{"compound": "K2S2O4ClF", "space_group": "Pm", "method": "HSE06@PBE", "calculated bandgap energy [eV]": 2.8}
{"compound": "Ni2Cu3Al3", "space_group": "P-6m2", "method": "DFT (PBE)", "heat of formation [eV/atom]": -0.3}
{"compound": "vanadium ditelluride", "system": "nanosheet", "method": "WC", "remark": "doubtful", "net magnetic moment μ [μB per atom]": 0.1}
{"compound": "In2Ga2SbAs3", "space_group": "No. 6", "method": "DFT (PBEsol)", "mean bond length between the Sb site and its 4 nearest neighbours [Å]": 2.700}